Relaxed structures from a DFT study of an In vacancy near the interface of pseudomorphic In0.5Ga0.5As on InP(001)

They can include metastable forms and reference structures, such as a clean host or a free molecule. Learned potentials proposed many of the starting structures, and made any amorphous part.

A periodic cell (As56Ga24In71P40, charge +1), relaxed in r2SCAN:
191
Lattice="11.8138 0 0 0 11.8138 0 0 0 35.5036" pbc="T T T"
As 4.349 1.579 0.779
As 10.249 1.573 0.79
As 1.508 4.346 0.783
As 7.41 4.344 0.78
As 4.347 7.483 0.787
As 10.256 7.486 0.778
As 1.505 10.251 0.784
As 7.414 10.251 0.782
In 5.872 0.003 2.216
In 11.78 0.002 2.226
In 5.869 5.903 2.224
In 11.782 5.916 2.217
Ga 2.921 2.957 2.254
Ga 8.814 2.954 2.257
Ga 2.916 8.864 2.259
Ga 8.829 8.863 2.251
As 1.567 1.468 3.712
As 7.443 1.474 3.723
As 4.257 4.453 3.72
As 10.173 4.45 3.696
As 1.558 7.375 3.72
As 7.47 7.371 3.704
As 4.26 10.369 3.709
As 10.168 10.357 3.715
In 5.855 8.86 5.142
Ga 2.905 0.005 5.195
Ga 8.808 0.012 5.174
In 5.82 2.945 5.193
In 11.777 2.971 5.153
Ga 2.899 5.907 5.199
Ga 8.812 5.895 5.166
In 11.765 8.866 5.173
As 10.19 1.481 6.623
As 7.443 4.426 6.635
As 10.189 7.344 6.636
As 4.264 7.399 6.642
As 7.427 10.354 6.631
As 4.191 1.504 6.712
As 1.529 4.436 6.676
As 1.535 10.355 6.661
Ga 8.788 8.822 8.016
In 11.811 0.08 8.13
Ga 8.863 2.984 8.063
In 5.841 5.898 8.094
Ga 2.903 8.874 8.101
In 5.809 11.812 8.108
Ga 2.781 2.949 8.227
In 11.768 5.895 8.175
As 7.458 1.522 9.542
As 7.425 7.424 9.527
As 10.226 10.269 9.472
As 4.258 4.42 9.579
As 10.182 4.382 9.618
As 1.56 7.42 9.604
As 4.201 10.37 9.613
As 1.314 1.585 9.819
Ga 8.544 11.498 10.662
Ga 8.791 5.928 10.932
Ga 2.891 5.88 11.033
In 5.823 8.857 11.02
Ga 2.833 0.074 11.052
In 5.869 2.982 11.065
In 11.771 8.874 11.089
In 11.286 2.87 11.559
As 7.509 4.475 12.45
As 4.311 1.449 12.491
As 1.511 4.383 12.464
As 10.231 7.303 12.463
As 4.283 7.352 12.496
As 7.487 10.327 12.487
As 1.547 10.373 12.617
Ga 9.215 3.054 13.602
As 0.025 0.069 13.861
Ga 2.924 2.942 13.875
Ga 8.968 8.861 13.861
In 5.98 0.076 13.987
In 0.087 5.935 14.005
In 5.937 5.921 13.976
Ga 3.011 8.859 13.987
As 7.762 1.594 15.189
As 1.576 1.362 15.347
As 10.43 10.364 15.31
As 4.336 4.351 15.378
As 10.272 4.43 15.386
As 1.688 7.408 15.446
As 7.583 7.452 15.383
As 4.409 10.315 15.397
Ga 8.978 0.068 16.724
In 6.069 2.935 16.781
Ga 3.034 5.87 16.844
Ga 8.916 5.925 16.818
Ga 3.026 11.762 16.834
In 0.02 2.926 16.858
In 0.107 8.868 16.925
In 5.985 8.863 16.919
As 4.466 1.393 18.224
As 7.571 10.475 18.237
As 10.325 1.377 18.315
As 1.595 4.483 18.278
As 7.507 4.533 18.284
As 4.43 7.277 18.312
As 10.33 7.304 18.296
As 1.617 10.444 18.349
In 3.041 2.937 19.841
In 0.053 0.01 19.938
In 5.98 0.001 19.866
In 8.904 2.96 19.869
In 0.056 5.89 19.892
In 5.966 5.896 19.92
In 3.02 8.843 19.893
In 8.919 8.883 19.86
P 4.512 10.325 21.345
P 1.542 1.509 21.357
P 7.417 1.499 21.354
P 4.487 4.402 21.361
P 10.393 4.412 21.358
P 1.513 7.39 21.36
P 7.433 7.417 21.35
P 10.394 10.32 21.374
In 8.898 0.004 22.834
In 2.996 5.898 22.834
In 8.906 5.912 22.828
In 3.011 11.809 22.826
In 5.949 2.947 22.873
In 0.053 2.957 22.865
In 0.044 8.851 22.873
In 5.957 8.861 22.868
P 4.462 1.471 24.328
P 10.372 1.478 24.317
P 1.519 4.441 24.33
P 7.427 4.444 24.318
P 4.462 7.38 24.317
P 10.367 7.379 24.328
P 1.526 10.346 24.315
P 7.426 10.35 24.328
In 5.937 -0.001 25.815
In 2.983 2.951 25.814
In 8.892 2.957 25.806
In 0.029 5.907 25.815
In 5.937 5.907 25.807
In 2.985 8.859 25.808
In 8.89 8.862 25.814
In 0.033 11.812 25.803
P 1.496 1.478 27.286
P 7.407 1.484 27.284
P 4.455 4.436 27.285
P 10.36 4.435 27.288
P 1.499 7.389 27.287
P 7.404 7.388 27.286
P 4.453 10.34 27.288
P 10.365 10.344 27.284
In 2.968 -0.001 28.772
In 8.877 0.002 28.77
In 0.015 2.952 28.77
In 5.923 2.954 28.77
In 2.969 5.907 28.772
In 8.875 5.907 28.772
In 0.016 8.861 28.771
In 5.922 8.86 28.771
P 4.432 1.489 30.25
P 10.34 1.489 30.25
P 1.49 4.426 30.248
P 7.397 4.427 30.25
P 4.433 7.396 30.25
P 10.34 7.396 30.249
P 7.398 10.335 30.247
P 1.49 10.334 30.251
In 0.001 0.002 31.712
In 5.908 -0.001 31.711
In 0.001 5.906 31.712
In 5.908 5.907 31.711
In 2.953 2.954 31.752
In 8.862 2.954 31.751
In 2.955 8.861 31.752
In 8.861 8.861 31.751
P 1.461 1.46 33.218
P 7.372 1.458 33.213
P 4.429 4.459 33.214
P 10.336 4.458 33.217
P 1.464 7.365 33.214
P 7.37 7.366 33.215
P 4.43 10.365 33.216
P 10.336 10.366 33.214
In 2.938 0 34.723
In 5.892 2.952 34.666
In 11.795 2.952 34.677
In 2.939 5.907 34.722
In 8.845 5.907 34.722
In 5.891 8.858 34.672
In 11.8 8.861 34.668
In 8.846 11.812 34.721

A periodic cell (As56Ga24In71P40, charge +1), relaxed in r2SCAN:
191
Lattice="11.8138 0 0 0 11.8138 0 0 0 35.5036" pbc="T T T"
As 4.376 1.569 0.77
As 10.29 1.571 0.779
As 1.54 4.335 0.774
As 7.446 4.34 0.778
As 4.384 7.477 0.777
As 10.289 7.481 0.77
As 1.542 10.248 0.787
As 7.447 10.243 0.774
In 0.012 0.009 2.227
In 5.911 0.001 2.204
Ga 2.961 2.95 2.246
Ga 8.872 2.958 2.249
In 0.01 5.913 2.204
In 5.92 5.913 2.219
Ga 8.874 8.864 2.246
Ga 2.971 8.861 2.255
As 1.617 1.468 3.719
As 7.513 1.458 3.689
As 4.317 4.439 3.693
As 10.226 4.459 3.696
As 1.616 7.362 3.696
As 7.533 7.37 3.704
As 4.328 10.354 3.708
As 10.223 10.354 3.706
In 5.922 2.951 5.145
In 0.023 8.861 5.148
Ga 8.862 0.006 5.167
In 0.021 2.987 5.156
Ga 2.97 5.897 5.163
Ga 8.885 5.913 5.184
In 5.95 8.873 5.158
Ga 2.967 11.803 5.184
As 4.344 1.472 6.637
As 10.21 1.513 6.601
As 7.513 4.428 6.631
As 4.359 7.36 6.598
As 10.258 7.383 6.649
As 1.606 10.325 6.639
As 1.6 4.462 6.661
As 7.541 10.339 6.666
In 11.779 0.02 8.04
Ga 2.997 8.803 8.047
In 5.939 0.009 8.123
Ga 2.969 2.95 8.074
Ga 8.871 2.97 8.099
In 5.935 5.903 8.103
Ga 8.931 8.867 8.125
In 0.026 5.947 8.171
As 1.582 1.462 9.508
As 4.317 10.294 9.517
As 7.549 1.481 9.603
As 4.327 4.414 9.555
As 10.243 4.414 9.601
As 7.539 7.392 9.562
As 1.623 7.464 9.618
As 10.325 10.329 9.614
Ga 2.657 11.519 10.915
In 0.034 2.905 11.029
In 5.851 2.884 11.041
Ga 2.938 5.886 10.975
Ga 8.97 6.005 11.032
In 5.94 8.886 10.997
Ga 8.92 11.78 11.018
In 0.565 9.445 11.118
As 10.46 7.615 12.341
As 4.146 1.298 12.375
As 7.538 4.427 12.434
As 4.364 7.33 12.441
As 1.579 4.443 12.47
As 7.509 10.363 12.478
As 10.28 1.42 12.605
Ga 2.894 2.857 13.829
Ga 8.947 8.872 13.828
In 5.862 0.021 13.892
In 11.757 5.945 13.872
As 11.783 11.697 13.872
Ga 8.835 2.976 13.964
In 5.949 5.839 13.973
Ga 3.219 8.516 14.195
As 1.401 1.409 15.306
As 7.437 1.521 15.385
As 4.243 4.34 15.357
As 10.191 4.457 15.383
As 1.534 7.347 15.444
As 7.537 7.453 15.352
As 4.281 10.325 15.382
As 10.227 10.447 15.363
Ga 8.808 0.071 16.835
Ga 8.83 5.939 16.823
Ga 2.836 11.774 16.805
In 5.857 2.965 16.907
In 11.728 2.958 16.879
Ga 2.938 5.837 16.852
In 5.913 8.847 16.891
In 11.8 8.925 16.888
As 4.284 1.362 18.261
As 10.226 1.397 18.337
As 1.5 4.483 18.308
As 7.422 4.543 18.302
As 4.349 7.267 18.291
As 10.249 7.325 18.285
As 7.432 10.449 18.297
As 1.512 10.431 18.357
In 5.853 0.004 19.895
In 11.772 0.013 19.947
In 2.923 2.932 19.887
In 8.816 2.977 19.896
In 5.887 5.907 19.931
In 11.784 5.919 19.899
In 2.948 8.835 19.886
In 8.834 8.871 19.883
P 1.439 1.498 21.389
P 7.327 1.498 21.357
P 4.409 4.402 21.366
P 10.32 4.427 21.367
P 1.445 7.396 21.367
P 7.354 7.412 21.373
P 4.415 10.313 21.369
P 10.311 10.319 21.383
In 8.821 0.01 22.84
In 2.93 5.902 22.843
In 8.839 5.916 22.847
In 2.931 11.809 22.848
In 5.878 2.955 22.884
In 11.785 2.968 22.885
In 5.888 8.866 22.886
In 11.793 8.86 22.881
P 4.401 1.468 24.334
P 10.303 1.476 24.326
P 1.461 4.44 24.337
P 7.368 4.439 24.329
P 4.404 7.376 24.328
P 10.313 7.38 24.336
P 1.462 10.341 24.334
P 7.367 10.349 24.337
In 5.887 0.004 25.824
In 11.792 0.006 25.813
In 2.934 2.954 25.822
In 8.84 2.959 25.821
In 5.889 5.91 25.818
In 11.797 5.912 25.824
In 2.938 8.86 25.821
In 8.844 8.867 25.822
P 1.457 1.476 27.29
P 7.367 1.479 27.293
P 4.417 4.431 27.29
P 10.323 4.432 27.292
P 1.462 7.385 27.294
P 7.368 7.385 27.29
P 4.416 10.337 27.293
P 10.325 10.342 27.291
In 2.94 0.003 28.776
In 8.849 0.005 28.777
In 5.895 2.958 28.777
In 11.802 2.958 28.776
In 2.943 5.909 28.778
In 8.849 5.912 28.778
In 5.897 8.864 28.777
In 11.803 8.866 28.776
P 4.416 1.486 30.25
P 10.323 1.487 30.251
P 1.474 4.424 30.252
P 7.381 4.424 30.251
P 4.417 7.392 30.25
P 10.324 7.394 30.251
P 1.474 10.33 30.252
P 7.382 10.331 30.252
In 5.902 0.004 31.714
In 11.808 0.004 31.711
In 5.903 5.91 31.712
In 11.81 5.912 31.714
In 2.949 2.956 31.754
In 8.855 2.958 31.754
In 2.95 8.863 31.753
In 8.858 8.865 31.755
P 1.468 1.454 33.211
P 7.377 1.455 33.214
P 4.436 4.455 33.212
P 10.342 4.455 33.212
P 1.471 7.363 33.215
P 7.377 7.362 33.211
P 4.435 10.361 33.212
P 10.344 10.364 33.214
In 2.953 0.001 34.718
In 8.864 0.004 34.722
In 0.002 2.956 34.667
In 5.91 2.959 34.669
In 2.957 5.91 34.722
In 8.862 5.911 34.719
In 0.007 8.87 34.671
In 5.91 8.863 34.666

A periodic cell (As56Ga24In71P40, charge +1), relaxed in r2SCAN:
191
Lattice="11.8138 0 0 0 11.8138 0 0 0 35.5036" pbc="T T T"
As 4.381 1.572 0.785
As 10.291 1.568 0.791
As 1.542 4.337 0.785
As 7.447 4.34 0.788
As 4.384 7.477 0.787
As 10.288 7.479 0.785
As 1.539 10.249 0.793
As 7.448 10.244 0.785
In 0.007 0.001 2.239
In 5.914 0.001 2.22
In 0.008 5.908 2.219
In 5.915 5.908 2.231
Ga 2.96 2.952 2.262
Ga 8.867 2.954 2.26
Ga 2.962 8.86 2.26
Ga 8.869 8.862 2.261
As 1.613 1.468 3.729
As 7.517 1.456 3.715
As 4.313 4.447 3.723
As 10.221 4.451 3.713
As 1.609 7.364 3.714
As 7.518 7.367 3.724
As 10.217 10.347 3.728
As 4.315 10.358 3.715
Ga 8.867 0.003 5.201
In 5.915 2.946 5.17
In 0.006 2.967 5.177
Ga 2.955 5.908 5.2
Ga 8.875 5.905 5.2
In 0.009 8.847 5.176
In 5.915 8.867 5.171
Ga 2.962 11.81 5.201
As 10.24 1.477 6.65
As 4.328 1.479 6.665
As 1.59 4.448 6.676
As 7.512 4.42 6.653
As 4.318 7.394 6.653
As 10.24 7.368 6.675
As 1.589 10.336 6.65
As 7.504 10.334 6.667
In 0.006 -0.001 8.138
Ga 8.883 2.944 8.12
Ga 2.95 2.953 8.123
In 5.914 5.906 8.109
Ga 2.946 8.869 8.12
Ga 8.88 8.859 8.125
In 5.915 0 8.152
In 0.007 5.909 8.196
As 1.599 1.477 9.596
As 7.538 1.48 9.598
As 4.314 4.437 9.569
As 10.238 4.373 9.634
As 1.59 7.446 9.638
As 7.515 7.375 9.57
As 4.293 10.333 9.596
As 10.229 10.337 9.6
In 5.925 2.965 11.032
Ga 2.942 5.903 11.044
Ga 8.886 5.91 11.047
In 5.904 8.847 11.033
Ga 2.936 0.004 11.095
Ga 8.892 11.809 11.1
In 11.797 2.84 11.164
In 0.028 8.976 11.173
As 4.347 1.487 12.479
As 1.597 4.418 12.496
As 7.513 4.438 12.486
As 4.31 7.377 12.484
As 10.229 7.395 12.5
As 7.482 10.326 12.483
As 10.297 1.286 12.687
As 1.53 10.54 12.69
Ga 8.878 2.907 13.929
Ga 2.944 8.908 13.927
In 5.912 0 13.971
Ga 2.924 2.891 13.963
In 0.006 5.905 13.965
In 5.909 5.907 13.984
Ga 8.904 8.924 13.974
As 1.479 1.26 15.094
As 10.357 10.556 15.089
As 7.491 1.513 15.414
As 4.292 4.401 15.391
As 10.224 4.381 15.386
As 1.598 7.434 15.385
As 7.528 7.41 15.39
As 4.336 10.296 15.412
Ga 2.905 0.035 16.731
In 0.037 2.805 16.742
In 11.777 8.998 16.747
Ga 8.919 11.762 16.729
Ga 2.934 5.903 16.827
Ga 8.885 5.909 16.827
In 5.893 2.967 16.909
In 5.93 8.84 16.911
As 1.514 4.456 18.221
As 10.306 7.35 18.226
As 4.337 1.375 18.271
As 10.278 1.356 18.257
As 7.461 4.537 18.302
As 4.359 7.273 18.302
As 7.482 10.436 18.273
As 1.54 10.451 18.257
In 8.883 2.944 19.845
In 0.004 5.902 19.837
In 2.938 8.865 19.847
In 0.003 -0.001 19.895
In 2.943 2.952 19.852
In 5.91 5.904 19.926
In 8.877 8.857 19.854
In 5.91 11.812 19.873
P 7.382 1.494 21.336
P 10.355 4.422 21.33
P 1.466 7.385 21.328
P 4.438 10.316 21.337
P 1.468 1.498 21.356
P 4.433 4.399 21.355
P 7.387 7.41 21.355
P 10.354 10.312 21.355
In 2.959 0 22.818
In 2.952 5.905 22.822
In 8.869 5.904 22.821
In 8.862 11.81 22.817
In 5.914 2.945 22.858
In 0.002 2.963 22.855
In 0.005 8.846 22.853
In 5.906 8.865 22.858
P 4.431 1.466 24.317
P 10.333 1.473 24.309
P 1.485 4.438 24.319
P 7.394 4.434 24.312
P 4.427 7.376 24.312
P 10.337 7.372 24.319
P 1.488 10.336 24.309
P 7.391 10.345 24.316
In 5.911 -0.001 25.806
In 2.959 2.952 25.802
In 8.865 2.951 25.803
In 0.005 5.906 25.809
In 5.911 5.906 25.8
In 2.958 8.86 25.803
In 8.864 8.859 25.802
In 0.004 11.812 25.793
P 1.479 1.473 27.277
P 7.387 1.476 27.283
P 4.437 4.43 27.28
P 10.342 4.428 27.283
P 1.481 7.383 27.283
P 7.387 7.382 27.28
P 4.436 10.335 27.283
P 10.344 10.338 27.277
In 2.958 0 28.766
In 8.867 0 28.766
In 0.006 2.951 28.764
In 5.912 2.954 28.766
In 2.96 5.907 28.767
In 8.865 5.907 28.767
In 0.005 8.862 28.765
In 5.913 8.86 28.766
P 4.43 1.484 30.247
P 10.338 1.484 30.247
P 1.488 4.422 30.247
P 7.395 4.422 30.248
P 4.431 7.391 30.248
P 10.338 7.392 30.247
P 1.488 10.329 30.247
P 7.396 10.329 30.247
In 0.007 0.001 31.708
In 5.913 0.001 31.71
In 2.96 2.954 31.749
In 8.867 2.954 31.749
In 0.007 5.908 31.71
In 5.913 5.907 31.709
In 2.96 8.861 31.749
In 8.867 8.861 31.749
P 1.477 1.453 33.215
P 7.385 1.455 33.217
P 4.443 4.454 33.215
P 10.351 4.453 33.217
P 1.477 7.362 33.217
P 7.385 7.361 33.214
P 4.443 10.361 33.216
P 10.351 10.362 33.215
In 2.959 0.001 34.723
In 8.869 0.001 34.723
In 0.007 2.952 34.672
In 5.914 2.956 34.671
In 2.962 5.907 34.723
In 8.867 5.908 34.722
In 0.008 8.865 34.673
In 5.914 8.861 34.67

A periodic cell (As56Ga24In71P40, charge +2, net moment 1 μB), relaxed in r2SCAN:
191
Lattice="11.8138 0 0 0 11.8138 0 0 0 35.5036" pbc="T T T"
As 4.376 1.576 0.771
As 10.287 1.574 0.774
As 1.537 4.338 0.769
As 7.444 4.341 0.774
As 4.379 7.482 0.772
As 10.283 7.482 0.771
As 7.444 10.244 0.77
As 1.536 10.252 0.775
In 0.008 0.009 2.209
In 5.915 0.007 2.192
Ga 2.96 2.961 2.237
Ga 8.87 2.961 2.237
In 0.005 5.91 2.193
In 5.917 5.917 2.203
Ga 2.962 8.87 2.233
Ga 8.865 8.866 2.238
As 1.613 1.473 3.703
As 7.519 1.46 3.686
As 4.314 4.456 3.693
As 10.221 4.457 3.694
As 1.609 7.372 3.68
As 7.522 7.37 3.701
As 4.321 10.362 3.691
As 10.218 10.358 3.696
In 0.013 2.974 5.14
In 5.927 2.963 5.121
Ga 2.965 5.927 5.146
In 0.002 8.851 5.126
In 5.926 8.875 5.134
Ga 2.972 0.007 5.154
Ga 8.871 0.011 5.158
Ga 8.877 5.912 5.17
As 4.345 1.485 6.622
As 10.235 1.49 6.62
As 7.512 4.428 6.627
As 1.587 4.484 6.626
As 4.333 7.394 6.616
As 10.244 7.383 6.647
As 1.598 10.335 6.602
As 7.532 10.331 6.637
Ga 2.984 3.011 8.01
Ga 2.93 8.841 8.04
In 5.959 0.019 8.08
Ga 8.878 2.958 8.075
In 5.925 5.917 8.073
Ga 8.9 8.859 8.105
In 11.792 11.774 8.054
In 0.01 5.939 8.156
As 1.561 1.539 9.459
As 4.331 4.428 9.54
As 4.331 10.295 9.53
As 7.551 1.482 9.588
As 10.232 4.4 9.59
As 7.516 7.386 9.558
As 1.605 7.458 9.62
As 10.292 10.303 9.614
Ga 3.226 0.296 10.662
In 5.936 2.975 11.011
Ga 2.945 5.891 10.968
Ga 8.886 5.923 11.011
In 5.953 8.873 11.037
Ga 8.914 11.783 11.009
In 0.017 2.93 11.064
In 0.178 9.044 11.238
As 4.354 7.325 12.446
As 4.314 1.46 12.486
As 7.541 4.419 12.491
As 1.582 4.46 12.473
As 10.27 7.413 12.456
As 7.527 10.355 12.485
As 10.284 1.397 12.597
As 0.004 11.673 13.827
Ga 2.868 2.92 13.889
Ga 8.894 8.855 13.894
Ga 8.853 2.939 13.991
In 5.931 5.848 13.999
In 11.761 5.883 13.951
In 5.914 11.78 13.954
Ga 3.17 8.518 14.176
As 1.41 1.402 15.307
As 10.26 10.43 15.34
As 7.45 1.51 15.417
As 4.252 4.349 15.398
As 10.181 4.413 15.433
As 7.506 7.44 15.402
As 4.258 10.308 15.38
As 1.531 7.336 15.465
Ga 8.837 0.056 16.845
Ga 2.842 11.777 16.817
In 11.741 2.928 16.917
In 5.861 2.953 16.942
Ga 2.935 5.838 16.888
Ga 8.826 5.924 16.858
In 5.886 8.848 16.927
In 11.801 8.916 16.91
As 4.288 1.35 18.279
As 1.504 4.472 18.328
As 7.42 4.533 18.328
As 4.34 7.263 18.322
As 10.251 7.316 18.298
As 7.443 10.441 18.297
As 10.235 1.373 18.361
As 1.517 10.428 18.363
In 2.927 2.922 19.912
In 8.821 2.964 19.917
In 11.785 5.91 19.921
In 2.942 8.836 19.914
In 8.833 8.861 19.9
In 5.867 11.809 19.91
In 5.885 5.9 19.958
In 11.781 11.809 19.975
P 1.443 1.489 21.405
P 7.331 1.49 21.372
P 4.41 4.394 21.382
P 10.322 4.418 21.379
P 1.442 7.39 21.381
P 7.355 7.406 21.386
P 4.423 10.309 21.378
P 10.311 10.306 21.396
In 8.825 0.001 22.857
In 5.881 2.947 22.901
In 11.788 2.961 22.902
In 2.93 5.896 22.86
In 8.84 5.908 22.863
In 5.889 8.86 22.902
In 11.792 8.85 22.901
In 2.938 11.802 22.865
P 4.404 1.463 24.347
P 10.305 1.469 24.336
P 1.462 4.434 24.348
P 7.369 4.433 24.339
P 4.404 7.37 24.337
P 10.312 7.371 24.348
P 1.464 10.334 24.341
P 7.368 10.343 24.348
In 5.89 -0.001 25.837
In 11.795 0 25.823
In 2.936 2.95 25.834
In 8.842 2.954 25.831
In 5.89 5.905 25.828
In 11.797 5.906 25.836
In 2.938 8.855 25.831
In 8.845 8.861 25.834
P 1.458 1.472 27.297
P 7.368 1.476 27.3
P 4.418 4.428 27.297
P 10.323 4.427 27.3
P 1.462 7.381 27.301
P 7.367 7.381 27.298
P 4.416 10.333 27.299
P 10.326 10.338 27.297
In 2.941 0 28.781
In 8.85 0.002 28.782
In 5.896 2.955 28.782
In 11.802 2.953 28.781
In 2.943 5.907 28.783
In 8.849 5.908 28.782
In 5.896 8.86 28.782
In 11.803 8.863 28.781
P 4.415 1.484 30.253
P 10.322 1.485 30.255
P 1.473 4.422 30.254
P 7.38 4.422 30.255
P 4.416 7.391 30.255
P 10.323 7.392 30.254
P 1.473 10.329 30.255
P 7.381 10.329 30.254
In 5.902 0.003 31.711
In 11.808 0.002 31.711
In 5.902 5.91 31.711
In 11.809 5.91 31.712
In 2.949 2.956 31.752
In 8.855 2.956 31.753
In 2.948 8.863 31.753
In 8.856 8.863 31.752
P 1.467 1.455 33.21
P 7.375 1.455 33.214
P 4.434 4.456 33.212
P 10.341 4.456 33.212
P 1.467 7.363 33.214
P 7.375 7.362 33.211
P 4.433 10.363 33.212
P 10.341 10.363 33.212
In 2.954 0.007 34.712
In 8.863 0.005 34.714
In 0.001 2.956 34.659
In 5.908 2.96 34.66
In 2.955 5.912 34.713
In 8.861 5.912 34.712
In 0.001 8.867 34.662
In 5.908 8.865 34.658

A periodic cell (As56Ga24In71P40, charge +3), relaxed in r2SCAN:
191
Lattice="11.8138 0 0 0 11.8138 0 0 0 35.5036" pbc="T T T"
As 4.378 1.582 0.763
As 10.288 1.578 0.767
As 1.539 4.341 0.76
As 7.446 4.343 0.764
As 4.381 7.486 0.764
As 10.284 7.486 0.763
As 7.447 10.246 0.76
As 1.537 10.255 0.762
In 0.012 0.012 2.188
In 5.921 0.012 2.172
Ga 2.963 2.968 2.221
Ga 8.87 2.964 2.221
In 0.006 5.913 2.173
In 5.918 5.918 2.183
Ga 2.962 8.876 2.214
Ga 8.865 8.867 2.222
As 1.615 1.477 3.687
As 7.521 1.464 3.677
As 4.317 4.461 3.683
As 10.22 4.464 3.68
As 1.61 7.375 3.665
As 7.523 7.369 3.689
As 4.321 10.371 3.671
As 10.218 10.364 3.681
Ga 2.986 0.025 5.129
Ga 8.875 0.015 5.138
In 0.007 2.973 5.109
In 5.929 2.967 5.104
Ga 2.967 5.936 5.124
In 11.81 8.848 5.096
In 5.915 8.872 5.099
Ga 8.873 5.91 5.153
As 4.35 1.494 6.619
As 10.233 1.498 6.609
As 7.512 4.428 6.621
As 1.597 4.473 6.596
As 4.335 7.398 6.608
As 10.243 7.385 6.634
As 1.603 10.34 6.564
As 7.511 10.338 6.605
Ga 2.991 3.021 8
Ga 2.958 8.89 7.997
Ga 8.853 8.852 8.048
In 0.029 11.812 8.005
In 5.966 0.028 8.072
Ga 8.877 2.961 8.067
In 0.01 5.903 8.104
In 5.926 5.918 8.061
As 1.576 1.552 9.463
As 4.332 4.438 9.542
As 4.337 10.305 9.533
As 10.222 10.391 9.52
As 7.553 1.49 9.592
As 10.232 4.402 9.587
As 1.669 7.42 9.569
As 7.514 7.386 9.555
Ga 3.256 0.325 10.654
In 11.576 8.629 10.802
In 5.926 2.971 11.012
Ga 2.962 5.866 11.015
Ga 8.843 5.881 11.009
In 5.953 8.871 11.034
Ga 8.894 -0.001 11.055
In 0.011 2.928 11.059
As 4.319 1.455 12.5
As 1.583 4.439 12.481
As 7.524 4.403 12.505
As 4.356 7.337 12.462
As 10.201 7.337 12.547
As 7.519 10.355 12.491
As 10.296 1.409 12.619
As 0.01 11.682 13.843
Ga 2.873 2.908 13.907
Ga 8.878 8.903 13.94
Ga 8.858 2.943 14.012
In -0.001 5.855 13.998
In 5.933 5.851 14.018
In 5.925 11.788 13.978
Ga 3.236 8.497 14.252
As 1.399 1.389 15.314
As 7.455 1.518 15.435
As 4.251 4.346 15.41
As 10.184 4.418 15.449
As 7.51 7.446 15.421
As 4.284 10.316 15.415
As 10.277 10.45 15.366
As 1.546 7.349 15.493
Ga 2.841 11.77 16.843
Ga 8.837 0.067 16.872
In 11.734 2.923 16.94
Ga 2.942 5.83 16.915
Ga 8.83 5.93 16.88
In 11.804 8.919 16.945
In 5.862 2.957 16.964
In 5.9 8.847 16.97
As 4.286 1.351 18.288
As 1.505 4.464 18.339
As 7.424 4.536 18.34
As 4.344 7.259 18.341
As 10.253 7.317 18.316
As 7.455 10.446 18.319
As 10.236 1.373 18.385
As 1.522 10.428 18.386
In 2.931 2.921 19.933
In 8.821 2.968 19.939
In 11.789 5.906 19.938
In 2.947 8.833 19.939
In 8.84 8.864 19.927
In 5.866 11.811 19.929
In 5.891 5.899 19.98
In 11.785 11.811 20.002
P 1.447 1.491 21.419
P 7.331 1.492 21.382
P 4.413 4.394 21.393
P 10.324 4.42 21.392
P 1.444 7.387 21.392
P 7.359 7.407 21.399
P 4.426 10.31 21.39
P 10.316 10.307 21.413
In 8.825 0.004 22.873
In 5.883 2.948 22.918
In 11.79 2.963 22.918
In 2.933 5.896 22.875
In 8.843 5.91 22.88
In 11.796 8.849 22.918
In 5.892 8.862 22.918
In 2.941 11.803 22.882
P 10.306 1.471 24.344
P 7.371 4.435 24.347
P 4.407 7.372 24.344
P 4.406 1.464 24.356
P 1.464 4.436 24.357
P 10.315 7.373 24.358
P 1.467 10.335 24.351
P 7.371 10.345 24.356
In 5.892 0.001 25.846
In 11.796 0.001 25.831
In 2.938 2.952 25.843
In 8.844 2.956 25.84
In 5.892 5.907 25.837
In 11.8 5.907 25.846
In 2.941 8.856 25.841
In 8.847 8.863 25.843
P 1.459 1.473 27.301
P 7.37 1.478 27.305
P 4.419 4.43 27.302
P 10.325 4.429 27.304
P 1.464 7.383 27.306
P 7.369 7.383 27.302
P 4.418 10.335 27.304
P 10.328 10.34 27.302
In 2.943 0.002 28.783
In 8.852 0.004 28.785
In 5.898 2.957 28.784
In 11.804 2.955 28.783
In 2.946 5.909 28.785
In 8.851 5.91 28.785
In 5.898 8.862 28.784
In 11.805 8.865 28.783
P 4.417 1.487 30.253
P 10.324 1.487 30.256
P 1.475 4.424 30.254
P 7.382 4.424 30.255
P 4.418 7.394 30.255
P 10.325 7.394 30.254
P 1.476 10.331 30.255
P 7.383 10.331 30.254
In 5.904 0.006 31.706
In 11.811 0.005 31.706
In 2.95 2.959 31.747
In 8.857 2.959 31.748
In 5.904 5.912 31.706
In 11.811 5.913 31.706
In 2.95 8.866 31.748
In 8.857 8.866 31.747
P 1.469 1.458 33.206
P 7.376 1.457 33.21
P 4.435 4.459 33.208
P 10.342 4.458 33.209
P 1.469 7.365 33.209
P 7.376 7.364 33.207
P 4.435 10.366 33.208
P 10.342 10.366 33.207
In 0.003 2.959 34.647
In 5.91 2.963 34.648
In 0.001 8.87 34.649
In 5.909 8.868 34.646
In 2.957 0.011 34.7
In 8.865 0.008 34.703
In 2.957 5.916 34.701
In 8.862 5.915 34.701
